Calculated properties

| crystal | system | method | frequency below which heat is carried (50%) [cm-1] | frequency below which heat is carried (90%) [cm-1] |
|---|---|---|---|---|
| tetragonal inverse spinel magnesium orthostannate | at 600 K | DFT (r2SCAN) | 65 | 120 |